According to r²SCAN+rVV10, As2 Bi1 Te3 Y6 in C2/m, #12 has a Te 5p partial density of states at the Fermi level per eV per Te atom of 0.067.

According to r2SCAN, Gd2 Li1 O6 Os1 in P21/c, #14 has a calculated direct band gap of 1.37 eV and a calculated band gap including spin-orbit coupling of 1.22 eV.

At the r²SCAN+U level, Cl7 Cs1 Pu2 in Cmmm, #65 shows an avg. Bader vol. (Cs) of 41.1 Å^3, an avg. Bader vol. (Pu) of 19.9 Å^3 and an avg. Bader vol. (Cl) of 33.2 Å^3.

At the r2SCAN level, F1 Ir2 La4 in Fd-3m, #227 shows an EFG V_zz (La) of -9.15 ×10²¹ V/m², a η of the EFG at La of 0.00, a magnitude of e²qQ/h at the La site of 45.6 MHz, a highest La NQR frequency of 9.77 MHz and an EFG V_zz (F) of 0.00 ×10²¹ V/m².